Simulation summary

| crystal | symmetry | case | functional | density of states within about 0.4 eV of the Fermi level [states/eV per atom] |
|---|---|---|---|---|
| Ba2AuSb | P4/mmm, no. 123 | lanthanum replacing barium, 1 out of 16 | vdW-DF3-opt1 | 0.394 |
| Rb2NbCl6 | Fm-3m | Br substituting for Cl, 1 in 24 | r2SCAN | 0.807 |
| YAlSn2 | P4/mmm, no. 123 | neutral hydrogen interstitial, supercell size: 32 atoms | TM | 0.446 |
| LaCuO3 | R-3c, no. 167 | calcium replacing lanthanum, 1 out of 8 | r2SCAN | 0.222 |
| Y4AgSeS2 | P2/m | Br substituting for S (site 2 of 2), 1 in 8 | r2SCAN | 0.513 |
| ordered W0.25Mo0.75C | Pmn21, no. 31 | - | mTASK | 0.182 |
| PtAuGa2 | P-3m1, no. 164 | silicon replacing gallium, x_Si = 5.56% | r²SCAN+SOC | 0.338 |
| HfNb2N3 | P-6m2, no. 187 | carbon replacing nitrogen (site 1 of 3), 1 out of 24 | HISS | 0.223 |
| Mg3Ir2RhIn3 | P-62m, no. 189 | - | optB88-vdW | 0.405 |
| Ta2Pt9In | P4/mmm | neutral Ta-on-Pt antisite (site 4 of 4), 24-atom cell | HSE06 | 0.319 |
| Ta4WC2N3 | P3m1, no. 156 | niobium replacing tantalum (site 2 of 4), 1 out of 16 | HSE06 | 0.222 |
| Sc4As3Se | Cmmm, no. 65 | - | HSE06 | 0.214 |
| CaYIr4 | F-43m, no. 216 | - | LDA | 0.772 |
| Ca4MgIn3 | R-3m | - | r²SCAN+SOC | 0.472 |
| Pd2SnTe3Se3 | Cm, no. 8 | - | HSE03 | 0.394 |
| BaAuSn | P63/mmc, no. 194 | bismuth replacing tin, 1 out of 8 | r²SCAN+SOC | 0.732 |